Relaxed structures from a DFT study of Ti(N(CH3)2)2Cl2 adsorbed on Al-terminated Al3Ti(110) precovered with 17.1 Al per nm²

They can include metastable forms and reference structures, such as a clean host or a free molecule. Learned potentials proposed many of the starting structures, and made any amorphous part.

A slab (Al90C4Cl2H12N2Ti19), relaxed in rev-vdW-DF2 with the first 48 atoms held:
129
Lattice="10.842 0 0 -2.7105 12.9145 0 0 0 32.5" pbc="T T F"
Al 1.355 2.152 6
Al 4.066 2.152 6
Al 6.776 2.152 6
Al 9.487 2.152 6
Al -1.355 6.457 6
Al 1.355 6.457 6
Al 4.066 6.457 6
Al 6.776 6.457 6
Al -1.355 10.762 6
Al 1.355 10.762 6
Al 4.066 10.762 6
Al 6.776 10.762 6
Al 0 0 7.355
Ti 2.711 0 7.355
Al 5.421 0 7.355
Ti 8.132 0 7.355
Ti 0 4.305 7.355
Al 2.71 4.305 7.355
Ti 5.421 4.305 7.355
Al 8.132 4.305 7.355
Al 0 8.61 7.355
Ti 2.711 8.61 7.355
Al 5.421 8.61 7.355
Ti 8.131 8.61 7.355
Al 1.355 2.152 8.71
Al 4.066 2.152 8.71
Al 6.776 2.152 8.71
Al 9.487 2.152 8.71
Al -1.355 6.457 8.71
Al 1.355 6.457 8.71
Al 4.066 6.457 8.71
Al 6.776 6.457 8.71
Al -1.355 10.762 8.71
Al 1.355 10.762 8.71
Al 4.066 10.762 8.71
Al 6.776 10.762 8.71
Ti 0 0 10.066
Al 2.711 0 10.066
Ti 5.421 0 10.066
Al 8.132 0 10.066
Al 0 4.305 10.066
Ti 2.71 4.305 10.066
Al 5.421 4.305 10.066
Ti 8.132 4.305 10.066
Ti 0 8.61 10.066
Al 2.711 8.61 10.066
Ti 5.421 8.61 10.066
Al 8.131 8.61 10.066
Al 1.356 2.152 11.406
Al 4.067 2.152 11.412
Al 6.776 2.152 11.405
Al 9.486 2.152 11.413
Al -1.355 6.457 11.408
Al 1.357 6.456 11.409
Al 4.065 6.457 11.409
Al 6.777 6.457 11.41
Al -1.356 10.763 11.411
Al 1.354 10.762 11.409
Al 4.067 10.76 11.41
Al 6.775 10.761 11.409
Ti 0.002 4.304 12.708
Ti 5.422 4.304 12.715
Ti 2.711 8.604 12.71
Ti 8.132 8.611 12.711
Ti 0.001 12.912 12.719
Ti 5.419 12.911 12.718
Al 2.711 12.909 12.847
Al 2.711 4.304 12.864
Al 8.134 4.305 12.855
Al 0 8.602 12.862
Al 5.421 8.602 12.856
Al 8.131 12.911 12.862
Al 1.358 2.149 14.124
Al 4.068 2.15 14.133
Al 6.777 2.149 14.112
Al 9.488 2.149 14.134
Al 1.357 6.448 14.131
Al 9.486 6.45 14.132
Al 4.067 6.451 14.135
Al 6.776 6.457 14.129
Al 1.353 10.749 14.131
Al 4.068 10.743 14.128
Al -1.357 10.753 14.134
Al 6.775 10.752 14.135
Al 0.009 4.288 15.508
Al 5.428 4.285 15.519
Al 2.711 8.581 15.513
Al 8.123 8.598 15.517
Al -0.006 12.893 15.53
Al 5.42 12.896 15.527
Al 8.138 4.278 15.723
Al -0.006 8.579 15.739
Al 2.706 12.879 15.687
Al 8.127 12.883 15.739
Al 2.723 4.277 15.761
Al 5.418 8.587 15.751
Al 1.353 2.13 16.935
Al 4.079 2.114 16.973
Al 6.79 2.117 16.967
Al 9.495 2.13 16.959
Al 1.355 6.426 16.969
Al 4.064 6.439 16.979
Al 6.772 6.417 16.979
Al 9.479 6.426 16.971
Al -1.356 10.731 16.97
Al 1.355 10.72 16.958
Al 4.065 10.748 16.98
Al 6.771 10.732 16.981
H 2.295 0.619 19.449
Cl 6.719 0.037 19.48
Cl 6.417 4.151 19.522
H 2.18 3.115 19.656
H 1.066 12.698 20.004
Ti 5.707 2.026 20.055
C 3.106 0.631 20.205
N 3.833 1.891 20.151
C 2.991 3.052 20.409
H 3.577 3.98 20.358
H 2.643 0.492 21.2
H 8.169 2.21 21.177
H 2.524 2.977 21.409
N 6.181 2.028 21.879
C 7.61 2.128 22.123
H 7.983 1.232 22.654
H 7.846 3.024 22.727
H 4.329 1.846 22.85
C 5.398 1.923 23.087
H 5.69 1.03 23.674
H 5.549 2.808 23.736

A slab (Al90C4Cl2H12N2Ti19), relaxed in rev-vdW-DF2 with the first 48 atoms held:
129
Lattice="10.842 0 0 -2.7105 12.9145 0 0 0 32.5" pbc="T T F"
Al 1.355 2.152 6
Al 4.066 2.152 6
Al 6.776 2.152 6
Al 9.487 2.152 6
Al -1.355 6.457 6
Al 1.355 6.457 6
Al 4.066 6.457 6
Al 6.776 6.457 6
Al -1.355 10.762 6
Al 1.355 10.762 6
Al 4.066 10.762 6
Al 6.776 10.762 6
Al 0 0 7.355
Ti 2.711 0 7.355
Al 5.421 0 7.355
Ti 8.132 0 7.355
Ti 0 4.305 7.355
Al 2.71 4.305 7.355
Ti 5.421 4.305 7.355
Al 8.132 4.305 7.355
Al 0 8.61 7.355
Ti 2.711 8.61 7.355
Al 5.421 8.61 7.355
Ti 8.131 8.61 7.355
Al 1.355 2.152 8.71
Al 4.066 2.152 8.71
Al 6.776 2.152 8.71
Al 9.487 2.152 8.71
Al -1.355 6.457 8.71
Al 1.355 6.457 8.71
Al 4.066 6.457 8.71
Al 6.776 6.457 8.71
Al -1.355 10.762 8.71
Al 1.355 10.762 8.71
Al 4.066 10.762 8.71
Al 6.776 10.762 8.71
Ti 0 0 10.066
Al 2.711 0 10.066
Ti 5.421 0 10.066
Al 8.132 0 10.066
Al 0 4.305 10.066
Ti 2.71 4.305 10.066
Al 5.421 4.305 10.066
Ti 8.132 4.305 10.066
Ti 0 8.61 10.066
Al 2.711 8.61 10.066
Ti 5.421 8.61 10.066
Al 8.131 8.61 10.066
Al 1.356 2.153 11.414
Al 4.065 2.153 11.411
Al 6.776 2.152 11.41
Al 9.487 2.152 11.41
Al -1.356 6.457 11.407
Al 1.356 6.457 11.407
Al 4.065 6.456 11.408
Al 6.776 6.456 11.409
Al -1.356 10.762 11.411
Al 1.355 10.762 11.409
Al 4.066 10.763 11.41
Al 6.777 10.763 11.406
Ti 2.709 -0.001 12.719
Ti 8.131 0 12.715
Ti 0 4.307 12.716
Ti 5.421 4.304 12.714
Ti 2.712 8.61 12.709
Ti 8.131 8.607 12.705
Al -0.001 0.002 12.862
Al 5.42 0.002 12.863
Al 2.711 4.304 12.864
Al 8.132 4.302 12.863
Al 0 8.609 12.851
Al 5.421 8.609 12.855
Al 1.355 2.155 14.141
Al 4.064 2.155 14.135
Al 6.777 2.151 14.136
Al 9.488 2.151 14.133
Al -1.354 6.458 14.127
Al 1.356 6.459 14.123
Al 4.064 6.452 14.131
Al 6.776 6.455 14.129
Al -1.356 10.759 14.13
Al 1.356 10.762 14.131
Al 4.067 10.763 14.13
Al 6.778 10.762 14.123
Al 0.001 4.31 15.526
Al 5.415 4.299 15.519
Al 2.708 8.614 15.508
Al 8.131 8.603 15.503
Al 0.004 12.912 15.529
Al 5.429 12.911 15.522
Al 8.131 4.31 15.746
Al -0.004 8.633 15.722
Al 5.417 8.595 15.718
Al -2.705 12.912 15.748
Al 2.72 12.907 15.747
Al 2.703 4.295 15.768
Al 1.353 6.493 16.942
Al 6.783 10.726 16.939
Al 1.357 2.136 17.012
Al 4.068 2.141 16.966
Al 6.779 2.154 16.979
Al 9.492 2.154 16.955
Al -1.357 6.486 16.96
Al 4.061 6.459 16.97
Al 6.774 6.456 16.968
Al 4.073 10.747 16.966
Al -1.35 10.767 16.98
Al 1.362 10.755 16.975
H 0.599 4.769 19.095
H 8.307 0.263 19.366
H 7.092 12.216 19.54
H 2.918 3.997 19.568
Cl -0.729 12.736 19.75
H -0.771 3.871 19.795
C 0.252 4.22 19.994
C 6.367 12.838 20.086
N 1.133 3.107 20.282
C 2.52 3.51 20.479
N 9.742 1.057 20.703
H 3.157 2.637 20.696
H 8.096 2.383 20.788
H 0.231 4.943 20.832
H 5.868 12.209 20.847
Ti 0.741 1.355 20.859
H 2.609 4.216 21.325
C 8.845 1.92 21.459
H 9.402 2.724 21.962
H 8.31 1.343 22.235
Cl 1.244 1.352 23.045

A slab (Al90C4Cl2H12N2Ti19), relaxed in rev-vdW-DF2 with the first 48 atoms held:
129
Lattice="10.842 0 0 -2.7105 12.9145 0 0 0 32.5" pbc="T T F"
Al 1.355 2.152 6
Al 4.066 2.152 6
Al 6.776 2.152 6
Al 9.487 2.152 6
Al -1.355 6.457 6
Al 1.355 6.457 6
Al 4.066 6.457 6
Al 6.776 6.457 6
Al -1.355 10.762 6
Al 1.355 10.762 6
Al 4.066 10.762 6
Al 6.776 10.762 6
Al 0 0 7.355
Ti 2.711 0 7.355
Al 5.421 0 7.355
Ti 8.132 0 7.355
Ti 0 4.305 7.355
Al 2.71 4.305 7.355
Ti 5.421 4.305 7.355
Al 8.132 4.305 7.355
Al 0 8.61 7.355
Ti 2.711 8.61 7.355
Al 5.421 8.61 7.355
Ti 8.131 8.61 7.355
Al 1.355 2.152 8.71
Al 4.066 2.152 8.71
Al 6.776 2.152 8.71
Al 9.487 2.152 8.71
Al -1.355 6.457 8.71
Al 1.355 6.457 8.71
Al 4.066 6.457 8.71
Al 6.776 6.457 8.71
Al -1.355 10.762 8.71
Al 1.355 10.762 8.71
Al 4.066 10.762 8.71
Al 6.776 10.762 8.71
Ti 0 0 10.066
Al 2.711 0 10.066
Ti 5.421 0 10.066
Al 8.132 0 10.066
Al 0 4.305 10.066
Ti 2.71 4.305 10.066
Al 5.421 4.305 10.066
Ti 8.132 4.305 10.066
Ti 0 8.61 10.066
Al 2.711 8.61 10.066
Ti 5.421 8.61 10.066
Al 8.131 8.61 10.066
Al 1.355 2.153 11.409
Al 4.066 2.151 11.409
Al 6.775 2.151 11.409
Al 9.486 2.152 11.409
Al -1.356 6.457 11.409
Al 1.355 6.457 11.41
Al 4.065 6.458 11.409
Al 6.776 6.458 11.411
Al -1.356 10.762 11.409
Al 1.355 10.762 11.406
Al 4.065 10.762 11.408
Al 6.776 10.762 11.408
Ti 0 4.305 12.713
Ti 5.42 4.306 12.718
Ti 2.71 8.611 12.713
Ti 8.131 8.613 12.713
Ti 0 12.911 12.713
Ti 5.421 12.912 12.712
Al 0 0.001 12.861
Al 2.709 4.304 12.856
Al 8.13 4.304 12.857
Al 0 8.611 12.859
Al 5.421 8.611 12.858
Al 2.71 12.912 12.859
Al 4.067 2.148 14.122
Al 6.775 2.148 14.129
Al 1.356 2.153 14.134
Al 9.487 2.15 14.126
Al -1.355 6.458 14.129
Al 1.355 6.456 14.132
Al 4.066 6.459 14.133
Al 6.776 6.46 14.131
Al -1.355 10.763 14.132
Al 1.356 10.761 14.129
Al 4.065 10.763 14.129
Al 6.776 10.762 14.131
Al 0.002 4.303 15.519
Al 5.425 4.309 15.526
Al 2.713 8.606 15.516
Al 8.133 8.614 15.517
Al 0.003 12.908 15.52
Al 5.419 12.911 15.518
Al 2.71 4.31 15.722
Al 8.137 4.312 15.726
Al 0.003 8.602 15.736
Al 5.423 8.599 15.737
Al -2.71 12.913 15.742
Al 5.418 0.007 15.755
Al 6.781 2.153 16.949
Al 1.359 2.151 16.969
Al 4.069 2.188 16.964
Al 9.49 2.155 16.952
Al -1.351 6.46 16.968
Al 1.361 6.452 16.971
Al 4.071 6.452 16.985
Al 6.781 6.46 16.972
Al 4.065 10.749 16.957
Al -1.355 10.758 16.969
Al 1.354 10.752 16.963
Al 6.776 10.757 16.971
H 7.757 0.041 19.393
H 2.52 12.729 19.363
Cl 4.113 3.871 19.769
Cl 7.836 4.376 20.031
C 5.229 0.362 20.327
C 7.653 0.608 20.34
H 4.277 0.91 20.404
N 6.361 1.273 20.403
H 8.47 1.34 20.393
Ti 6.075 3.109 20.631
H 2.56 12.532 21.144
H 5.051 12.805 21.176
H 5.661 5.328 22.098
N 5.9 3.262 22.493
C 5.677 4.627 22.947
H 6.107 1.287 23.166
H 4.708 4.716 23.472
C 5.933 2.293 23.566
H 6.482 4.95 23.634
H 4.979 2.29 24.127
H 6.74 2.529 24.286

A slab (Al90C4Cl2H12N2Ti19), relaxed in rev-vdW-DF2 with the first 48 atoms held:
129
Lattice="10.842 0 0 -2.7105 12.9145 0 0 0 32.5" pbc="T T F"
Al 1.355 2.152 6
Al 4.066 2.152 6
Al 6.776 2.152 6
Al 9.487 2.152 6
Al -1.355 6.457 6
Al 1.355 6.457 6
Al 4.066 6.457 6
Al 6.776 6.457 6
Al -1.355 10.762 6
Al 1.355 10.762 6
Al 4.066 10.762 6
Al 6.776 10.762 6
Al 0 0 7.355
Ti 2.711 0 7.355
Al 5.421 0 7.355
Ti 8.132 0 7.355
Ti 0 4.305 7.355
Al 2.71 4.305 7.355
Ti 5.421 4.305 7.355
Al 8.132 4.305 7.355
Al 0 8.61 7.355
Ti 2.711 8.61 7.355
Al 5.421 8.61 7.355
Ti 8.131 8.61 7.355
Al 1.355 2.152 8.71
Al 4.066 2.152 8.71
Al 6.776 2.152 8.71
Al 9.487 2.152 8.71
Al -1.355 6.457 8.71
Al 1.355 6.457 8.71
Al 4.066 6.457 8.71
Al 6.776 6.457 8.71
Al -1.355 10.762 8.71
Al 1.355 10.762 8.71
Al 4.066 10.762 8.71
Al 6.776 10.762 8.71
Ti 0 0 10.066
Al 2.711 0 10.066
Ti 5.421 0 10.066
Al 8.132 0 10.066
Al 0 4.305 10.066
Ti 2.71 4.305 10.066
Al 5.421 4.305 10.066
Ti 8.132 4.305 10.066
Ti 0 8.61 10.066
Al 2.711 8.61 10.066
Ti 5.421 8.61 10.066
Al 8.131 8.61 10.066
Al 1.355 2.153 11.41
Al 4.065 2.153 11.408
Al 6.776 2.152 11.409
Al 9.486 2.152 11.411
Al -1.356 6.457 11.407
Al 1.355 6.457 11.409
Al 4.065 6.457 11.405
Al 6.776 6.457 11.409
Al -1.355 10.762 11.411
Al 1.355 10.762 11.41
Al 4.066 10.761 11.411
Al 6.776 10.762 11.41
Ti -0.001 4.305 12.711
Ti 5.42 4.309 12.71
Ti 2.71 8.606 12.71
Ti 8.131 8.608 12.712
Ti -0.001 12.913 12.717
Ti 5.42 12.913 12.717
Al -0.001 0 12.86
Al 2.71 4.307 12.86
Al 8.131 4.305 12.863
Al -0.001 8.606 12.861
Al 5.42 8.604 12.857
Al 2.71 12.913 12.855
Al 1.354 2.154 14.135
Al 4.064 2.155 14.12
Al 6.773 2.152 14.131
Al 9.484 2.153 14.132
Al 1.355 6.453 14.131
Al 4.064 6.456 14.127
Al 6.774 6.455 14.131
Al 9.485 6.454 14.13
Al -1.356 10.758 14.133
Al 1.355 10.757 14.134
Al 4.066 10.755 14.13
Al 6.776 10.757 14.132
Al -0.007 4.297 15.513
Al 5.411 4.303 15.515
Al 2.71 8.602 15.513
Al 8.132 8.607 15.515
Al -0.004 12.904 15.524
Al 5.421 12.907 15.525
Al 0.001 8.608 15.743
Al 5.419 8.619 15.737
Al 2.71 12.891 15.713
Al 8.13 12.906 15.737
Al 2.706 4.287 15.756
Al 8.12 4.291 15.754
Al 4.053 2.106 16.948
Al 1.343 2.147 16.976
Al 6.763 2.127 16.959
Al 9.477 2.14 16.965
Al 1.352 6.446 16.968
Al 9.483 6.45 16.969
Al 4.061 6.462 16.961
Al 6.772 6.464 16.961
Al -1.353 10.756 16.973
Al 1.357 10.754 16.983
Al 4.069 10.764 16.98
Al 6.779 10.753 16.974
H 5.189 4.495 19.265
H 7.66 4.069 19.599
Cl 3.731 0.395 19.8
Cl 4.757 12.736 19.785
H 4.028 3.453 20.136
C 5.017 3.929 20.203
N 6.06 2.937 20.403
Ti 5.755 1.095 20.542
C 7.395 3.505 20.515
H 8.147 2.713 20.654
H 5.002 4.656 21.037
H 7.451 4.2 21.374
H 2.687 11.713 21.911
N 5.726 0.833 22.4
C 2.805 12.362 22.794
H 6.033 2.761 23.166
H 3.665 11.982 23.376
H 1.89 12.262 23.407
C 5.885 1.733 23.52
H 6.754 1.444 24.141
H 4.991 1.712 24.172

A slab (Al90C4Cl2H12N2Ti19), relaxed in rev-vdW-DF2 with the first 48 atoms held:
129
Lattice="10.842 0 0 -2.7105 12.9145 0 0 0 32.5" pbc="T T F"
Al 1.355 2.152 6
Al 4.066 2.152 6
Al 6.776 2.152 6
Al 9.487 2.152 6
Al -1.355 6.457 6
Al 1.355 6.457 6
Al 4.066 6.457 6
Al 6.776 6.457 6
Al -1.355 10.762 6
Al 1.355 10.762 6
Al 4.066 10.762 6
Al 6.776 10.762 6
Al 0 0 7.355
Ti 2.711 0 7.355
Al 5.421 0 7.355
Ti 8.132 0 7.355
Ti 0 4.305 7.355
Al 2.71 4.305 7.355
Ti 5.421 4.305 7.355
Al 8.132 4.305 7.355
Al 0 8.61 7.355
Ti 2.711 8.61 7.355
Al 5.421 8.61 7.355
Ti 8.131 8.61 7.355
Al 1.355 2.152 8.71
Al 4.066 2.152 8.71
Al 6.776 2.152 8.71
Al 9.487 2.152 8.71
Al -1.355 6.457 8.71
Al 1.355 6.457 8.71
Al 4.066 6.457 8.71
Al 6.776 6.457 8.71
Al -1.355 10.762 8.71
Al 1.355 10.762 8.71
Al 4.066 10.762 8.71
Al 6.776 10.762 8.71
Ti 0 0 10.066
Al 2.711 0 10.066
Ti 5.421 0 10.066
Al 8.132 0 10.066
Al 0 4.305 10.066
Ti 2.71 4.305 10.066
Al 5.421 4.305 10.066
Ti 8.132 4.305 10.066
Ti 0 8.61 10.066
Al 2.711 8.61 10.066
Ti 5.421 8.61 10.066
Al 8.131 8.61 10.066
Al 1.355 2.152 11.406
Al 4.067 2.152 11.411
Al 6.776 2.152 11.405
Al 9.486 2.152 11.413
Al -1.356 6.457 11.408
Al 1.356 6.456 11.409
Al 4.065 6.457 11.409
Al 6.777 6.457 11.409
Al -1.356 10.762 11.411
Al 1.354 10.762 11.409
Al 4.066 10.76 11.41
Al 6.775 10.761 11.409
Ti 0.001 4.304 12.708
Ti 5.422 4.304 12.714
Ti 2.71 8.605 12.71
Ti 8.131 8.61 12.711
Ti 0 12.912 12.719
Ti 5.419 12.911 12.718
Al 2.711 12.909 12.849
Al 2.71 4.304 12.863
Al 8.133 4.305 12.856
Al 0 8.602 12.862
Al 5.421 8.603 12.857
Al 8.131 12.911 12.862
Al 1.357 2.15 14.122
Al 4.067 2.149 14.132
Al 6.776 2.149 14.114
Al 9.487 2.15 14.134
Al 1.356 6.448 14.13
Al 9.485 6.449 14.132
Al 4.066 6.451 14.135
Al 6.775 6.455 14.129
Al 1.353 10.749 14.131
Al 4.067 10.744 14.129
Al -1.357 10.752 14.134
Al 6.774 10.752 14.134
Al 0.005 4.288 15.507
Al 5.427 4.285 15.519
Al 2.71 8.582 15.513
Al 8.123 8.595 15.517
Al -0.007 12.893 15.53
Al 5.418 12.895 15.527
Al 8.135 4.274 15.73
Al -0.007 8.578 15.738
Al 2.704 12.878 15.694
Al 8.125 12.881 15.739
Al 2.721 4.278 15.758
Al 5.417 8.584 15.751
Al 1.35 2.13 16.928
Al 4.077 2.116 16.97
Al 6.787 2.108 16.97
Al 9.492 2.129 16.962
Al 1.354 6.426 16.968
Al 4.063 6.438 16.979
Al 6.772 6.416 16.978
Al 9.478 6.424 16.971
Al -1.358 10.729 16.969
Al 1.354 10.72 16.96
Al 4.064 10.742 16.978
Al 6.77 10.73 16.98
H 2.307 0.547 19.382
Cl 6.772 0.121 19.52
H 2.118 3.044 19.633
Cl 6.346 4.174 19.564
H 1.091 12.662 19.953
N 3.79 1.852 20.141
Ti 5.66 2.049 20.099
C 3.101 0.57 20.156
C 2.914 2.984 20.402
H 3.477 3.929 20.383
H 2.62 0.398 21.137
H 8.071 2.334 21.325
H 2.426 2.878 21.39
N 6.065 2.057 21.939
C 7.476 2.217 22.245
H 7.865 1.334 22.786
H 4.186 1.773 22.832
H 7.645 3.117 22.866
C 5.239 1.899 23.113
H 5.551 1.014 23.7
H 5.32 2.781 23.778

A slab (Al90C4Cl2H12N2Ti19), relaxed in rev-vdW-DF2 with the first 48 atoms held:
129
Lattice="10.842 0 0 -2.7105 12.9145 0 0 0 32.5" pbc="T T F"
Al 1.355 2.152 6
Al 4.066 2.152 6
Al 6.776 2.152 6
Al 9.487 2.152 6
Al -1.355 6.457 6
Al 1.355 6.457 6
Al 4.066 6.457 6
Al 6.776 6.457 6
Al -1.355 10.762 6
Al 1.355 10.762 6
Al 4.066 10.762 6
Al 6.776 10.762 6
Al 0 0 7.355
Ti 2.711 0 7.355
Al 5.421 0 7.355
Ti 8.132 0 7.355
Ti 0 4.305 7.355
Al 2.71 4.305 7.355
Ti 5.421 4.305 7.355
Al 8.132 4.305 7.355
Al 0 8.61 7.355
Ti 2.711 8.61 7.355
Al 5.421 8.61 7.355
Ti 8.131 8.61 7.355
Al 1.355 2.152 8.71
Al 4.066 2.152 8.71
Al 6.776 2.152 8.71
Al 9.487 2.152 8.71
Al -1.355 6.457 8.71
Al 1.355 6.457 8.71
Al 4.066 6.457 8.71
Al 6.776 6.457 8.71
Al -1.355 10.762 8.71
Al 1.355 10.762 8.71
Al 4.066 10.762 8.71
Al 6.776 10.762 8.71
Ti 0 0 10.066
Al 2.711 0 10.066
Ti 5.421 0 10.066
Al 8.132 0 10.066
Al 0 4.305 10.066
Ti 2.71 4.305 10.066
Al 5.421 4.305 10.066
Ti 8.132 4.305 10.066
Ti 0 8.61 10.066
Al 2.711 8.61 10.066
Ti 5.421 8.61 10.066
Al 8.131 8.61 10.066
Al 1.358 2.154 11.407
Al 4.065 2.157 11.413
Al 6.773 2.151 11.401
Al 9.486 2.15 11.406
Al 1.359 6.459 11.407
Al 4.063 6.454 11.409
Al 6.773 6.456 11.415
Al 9.484 6.458 11.406
Al -1.354 10.762 11.412
Al 1.355 10.762 11.409
Al 4.071 10.753 11.415
Al 6.773 10.757 11.409
Ti 2.719 0.001 12.744
Ti 0 4.31 12.701
Ti 2.715 8.602 12.716
Ti 8.127 8.61 12.712
Ti 5.42 12.911 12.715
Ti 5.413 4.291 12.75
Al -2.708 12.907 12.841
Al 2.717 12.897 12.828
Al 2.705 4.323 12.865
Al 8.13 4.308 12.853
Al 0.002 8.596 12.858
Al 5.42 8.586 12.871
Al 6.774 2.134 14.106
Al 9.494 2.148 14.106
Al 1.362 2.156 14.114
Al 4.059 2.153 14.108
Al 1.356 6.439 14.135
Al 4.067 6.44 14.138
Al 9.479 6.449 14.129
Al 6.762 6.458 14.143
Al -1.36 10.732 14.135
Al 1.348 10.744 14.122
Al 4.068 10.741 14.131
Al 6.766 10.734 14.129
Al 0.015 4.266 15.49
Al 2.698 8.527 15.524
Al 8.076 8.591 15.518
Al 5.417 12.909 15.501
Al 5.411 4.245 15.601
Al -0.013 12.85 15.586
Al 2.673 12.903 15.625
Al 8.135 4.284 15.694
Al -0.035 8.531 15.725
Al 8.127 12.841 15.67
Al 2.729 4.204 15.812
Al 5.364 8.657 15.861
Al 1.311 2.076 16.876
Al 6.83 2.095 16.906
Al 9.512 2.096 16.915
Al 1.364 10.634 16.909
Al 1.346 6.368 16.977
Al 4.046 6.438 16.979
Al 6.753 6.409 16.987
Al 9.462 6.401 16.973
Al -1.353 10.686 16.971
Al 6.774 10.746 16.977
Al 4.034 2.022 17.149
Al 4.061 11.017 17.148
N 4.012 1.864 19.227
Cl 3.949 12.401 19.194
H 1.183 12.641 19.216
H 2.322 0.567 19.33
Cl 6.364 4.134 19.391
Ti 6.042 1.858 19.543
H 3.63 3.951 19.463
H 2.183 2.899 19.57
C 3.379 0.591 19.656
C 3.254 2.988 19.83
H 8.773 1.292 20.421
H 3.401 0.498 20.757
H 3.342 2.968 20.931
N 6.873 1.701 21.228
C 8.292 1.474 21.395
H 8.78 2.352 21.86
H 8.482 0.591 22.035
H 5.099 2.205 22.24
C 6.169 2.034 22.444
H 6.574 2.959 22.9
H 6.244 1.22 23.19

A slab (Al90Ti18), relaxed in rev-vdW-DF2 with the first 48 atoms held:
108
Lattice="10.842 0 0 -2.7105 12.9145 0 0 0 32.5" pbc="T T F"
Al 1.355 2.152 6
Al 4.066 2.152 6
Al 6.776 2.152 6
Al 9.487 2.152 6
Al -1.355 6.457 6
Al 1.355 6.457 6
Al 4.066 6.457 6
Al 6.776 6.457 6
Al -1.355 10.762 6
Al 1.355 10.762 6
Al 4.066 10.762 6
Al 6.776 10.762 6
Al 0 0 7.355
Ti 2.711 0 7.355
Al 5.421 0 7.355
Ti 8.132 0 7.355
Ti 0 4.305 7.355
Al 2.71 4.305 7.355
Ti 5.421 4.305 7.355
Al 8.132 4.305 7.355
Al 0 8.61 7.355
Ti 2.711 8.61 7.355
Al 5.421 8.61 7.355
Ti 8.131 8.61 7.355
Al 1.355 2.152 8.71
Al 4.066 2.152 8.71
Al 6.776 2.152 8.71
Al 9.487 2.152 8.71
Al -1.355 6.457 8.71
Al 1.355 6.457 8.71
Al 4.066 6.457 8.71
Al 6.776 6.457 8.71
Al -1.355 10.762 8.71
Al 1.355 10.762 8.71
Al 4.066 10.762 8.71
Al 6.776 10.762 8.71
Ti 0 0 10.066
Al 2.711 0 10.066
Ti 5.421 0 10.066
Al 8.132 0 10.066
Al 0 4.305 10.066
Ti 2.71 4.305 10.066
Al 5.421 4.305 10.066
Ti 8.132 4.305 10.066
Ti 0 8.61 10.066
Al 2.711 8.61 10.066
Ti 5.421 8.61 10.066
Al 8.131 8.61 10.066
Al 1.355 2.152 11.408
Al 4.066 2.153 11.409
Al 6.776 2.153 11.408
Al 9.487 2.152 11.41
Al -1.355 6.457 11.408
Al 1.356 6.457 11.409
Al 4.065 6.458 11.408
Al 6.776 6.457 11.409
Al -1.355 10.762 11.409
Al 1.355 10.762 11.408
Al 4.066 10.762 11.41
Al 6.776 10.762 11.408
Ti 2.71 0 12.712
Ti 8.131 0 12.713
Ti 0 4.305 12.713
Ti 5.421 4.305 12.713
Ti 2.711 8.61 12.713
Ti 8.131 8.61 12.713
Al 0 -0.001 12.858
Al 5.42 0 12.858
Al 2.711 4.304 12.859
Al 8.131 4.305 12.86
Al 0 8.609 12.861
Al 5.421 8.609 12.86
Al 1.355 2.151 14.13
Al 4.066 2.151 14.13
Al 6.776 2.151 14.13
Al 9.487 2.151 14.13
Al -1.355 6.456 14.131
Al 1.356 6.455 14.13
Al 4.065 6.456 14.131
Al 6.776 6.456 14.13
Al -1.355 10.761 14.13
Al 1.355 10.76 14.131
Al 4.066 10.761 14.13
Al 6.776 10.76 14.131
Al -0.001 4.3 15.517
Al 5.421 4.302 15.517
Al 2.71 8.606 15.517
Al 8.132 8.606 15.518
Al 0 12.911 15.516
Al 5.42 12.911 15.517
Al 2.711 4.296 15.737
Al 8.131 4.297 15.739
Al 0 8.603 15.741
Al 5.421 8.605 15.739
Al 2.71 12.909 15.734
Al 8.131 12.908 15.734
Al 1.354 2.143 16.969
Al 4.066 2.144 16.964
Al 6.776 2.144 16.968
Al 9.487 2.143 16.964
Al 1.356 6.448 16.966
Al 4.064 6.45 16.971
Al 9.486 6.449 16.971
Al 6.776 6.451 16.966
Al -1.355 10.757 16.964
Al 1.354 10.757 16.969
Al 4.065 10.756 16.965
Al 6.775 10.758 16.97
